Q: What does rev-vdW-DF2 give for Au_ad on free-standing ML SnO (remark: its spin or shape changed in this method; such values missed their lab check)?
A: The trap level E$_t$ − E$_v$ (2−/−) is 3.90 eV, the trap depth E$_c$ − E$_t$ (2−/−) is -0.85 eV and the CTL (-1/-2) w.r.t. vacuum is -1.68 eV.

Q: What does binary-encounter-Bethe (BEB) theory on Hartree-Fock orbitals with an ωB97M-V threshold give for gaseous SiH2(nBu) (name: butyldihydridosilicon) (remark: not checked against measurements)?
A: The peak electron-impact TICS is 14.8 Å² and the electron ionization (EI) cross-section peak energy is 70 eV.

Q: What does HSE06 give for V_O with added N near the a-HfO$_2$/a-In$_3$GaZn$_2$O$_8$ interface (at a depth of 2.9 Å in amorphous In$_3$GaZn$_2$O$_8$ from interface 1) (remark: one site in one model; this method missed its lab check)?
A: The isotropic HFCC (14N) of the atom with the largest spin population, charge state +2 is 37.0 MHz.

Q: What does rev-vdW-DF2//r2SCAN+rVV10 give for the reaction N-H* + Ru(EtCp)2 → N-Ru(EtCp)* + EtCpH (Ru(EtCp)2 = bis(ethylcyclopentadienyl)ruthenium) at a full inhibitor layer of methanesulfonic acid (bound by MeSO3H + NH2* → CH3SO3* + NH3; 3.4 per nm²), less one molecule per cell, on amorphous Si$_3$N$_4$ with surface densities of 4.3 NH$_2$ and 4.3 NH per nm² (surface cell area 1.16 nm²) (remark: not checked against measurements; a spectator ligand has slipped on or left its metal; an unconfirmed saddle; its edge-sharing tetrahedra may be unusually reactive; one patch of a glass that a learned potential made; the slab has a lower form)?
A: The transition-state energy relative to the separated reactants is 2.56 eV, the E$_a$ from the adsorbed state is 3.34 eV and the E$_{TS}$(inhibited) − E$_{TS}$(uninhibited), each at its best site is 0.93 eV.

Q: What does r2SCAN give for hcp Ru (11$\bar{2}$4)[1$\bar{1}$00] symmetric tilt grain boundary containing Al (replacing ruthenium 2.6 Å from the grain-boundary plane, one solute atom for every 0.65 nm²) (remark: this method missed its lab check)?
A: The solute binding energy relative to a substitutional site in bulk Ru, negative if bound is 0.07 eV.

Q: What does ωB97M-V//ωB97X-D3(BJ) give for gaseous ReCl5 (name: rhenium pentachloride) (remark: not checked against measurements)?
A: The first adiabatic ionization energy is 9.64 eV, the vertical electron affinity is 3.48 eV and the adiabatic EA is 4.06 eV.

Q: What does r2SCAN+rVV10//rev-vdW-DF2 give for the elementary step acac* + CH$_3$OH* -> Hacac* + CH$_3$O* on the Ni(111) surface (Hacac: acetylacetone (enol), acac: acetylacetonate) (remark: not checked against measurements)?
A: The reaction energy for separately adsorbed reactants and products is -0.11 eV.

Task: estimate the r2SCAN result for an In atom (bonded to 5 O and 1 H; to 6 O without the defect; 1.98 Å from the defect) at an O vacancy holding two H (charge 0; as two H on metals; the missing O was bonded to 2 In and 1 Zn; nearest metals In at 2.0 Å, In at 2.4 Å, Zn at 3.2 Å, Ga at 3.3 Å and Ga at 3.6 Å) in am-InGaZnO$_4$ (remark: such values missed their lab check, which had only other elements; a learned potential made the glass).
Answer: C_Q(¹¹⁵In) 218 MHz and EFG asymmetry parameter η 0.23

Task: estimate the HSE06 on r2SCAN geometries result for a Zn atom (neighbours O at 1.97, 2.01, 2.03 and 2.10 Å; H at 1.83 Å; nearest metal Zn at 2.85 Å; 1.83 Å from the defect) at interstitial H (charge -1; as H on metal; nearest metals Zn at 1.8 Å, In at 1.9 Å, Zn at 2.4 Å, In at 3.3 Å and Zn at 3.4 Å) in amorphous phase of In-Ga-Zn-O with 2:1:2 cation stoichiometry (remark: such values missed their lab check; a learned potential made the glass; usually not the lowest form at this charge).
Answer: ⁶⁷Zn NMR quadrupolar coupling parameter C_Q 15.8 MHz and EFG asymmetry parameter η 0.59

Task: estimate the LC-ωPBE-D3(BJ)/SMD//B3LYP-D4 result for the wet-etch reaction in which aqueous HF$_2$⁻ breaks the Si-Si bond of silicon modeled as a Si(SiH$_3$)$_3$-SiH$_3$ cluster (explicit solvation by 3 further H2O, 1 mol dm⁻³ etchant, associative mechanism as an alternative to the lowest route found) (remark: this method missed its lab check).
Answer: Δ‡G at 25 °C (greatest increase from the reactants or any preceding local minimum) 151.6 kJ mol⁻¹

Task: estimate the DD-PBE0 result for O-site vacancy in the amorphous phase of In$_2$O$_3$ (180-atom model no. 3) (remark: a learned potential made the glass; not checked against measurements).
Answer: E$_{CBM}$ − ε(+2/0), each charge state in its own ground-state site -0.30 eV

Task: estimate the r2SCAN result for N on S's site next to N on S's site in 2H-WS2 in P63/mmc (2H polytype, at the measured lattice, charge 0, atom: S with 3 W at 2.42 to 2.45 Å and 1 N at 2.71 Å, 2.7 Å from the defect).
Answer: ground-state Bader charge of S -0.67 e and Δq$_{Bader}$(S) relative to the pristine bulk 0.02 e